Computed values

| Formula | Symmetry | Functional | Atomic volume [Å^3/atom] |
|---|---|---|---|
| Na<sub>2</sub>CdSbS<sub>4</sub> | P-4 | r²SCAN | 27.8 |